Simulation summary

* HCl on p(2×2)-O/Ir(111), 0.25 ML O in fcc hollows, undissociated, 0.98 molecules/nm²: r²SCAN+rVV10 (remark: at best metastable, as a reacted form is lower in r2SCAN+rVV10) shortest bond from adsorbate Cl to surface Ir 2.54 Å, shortest hydrogen bond (Cl-H···O, from the adsorbate's H to the acceptor) 2.00 Å, largest change in Cl-H bond length on adsorption 0.030 Å